Simulation summary

- ScPt5As in P4/mmm: SCAN+rVV10 average DOS within approximately ±0.2 eV of the Fermi level 0.193 states/eV per atom
- hexagonal InTi₄N₂S in P6̄m2, +2.4% biaxial strain in the (11-20) plane: hybrid DFT (HSE06) V/N 13.5 Å3/atom
- tetragonal Pt₄Pd₄Si₃Ge in I4mm: optB88-vdW (remark: doubtful: it includes the strain energy of another functional's geometry) formation energy per atom -0.50 eV atom⁻¹
- orthorhombic Ni₆PdIr₂Fe₃ in Pmm2: PBEsol+DMFT maximum dynamically screened moment of a d shell in the paramagnetic state 2.619 μ_B, largest instantaneous d-electron local moment 2.809 μ_B